{"formula": "Cs2PtIBr3", "sg": "#38", "case": "substitutional selenium on the iodine site, on 1 of 4 sublattice sites", "xc": "GGA-PBEsol", "ΔE_sub [eV]": 1.6}
{"formula": "Li5In4", "sg": "P-3m1", "xc": "r²SCAN", "density of electronic states g(E) within roughly 0.2 eV on either side of the Fermi level [states/eV per atom]": 0.154}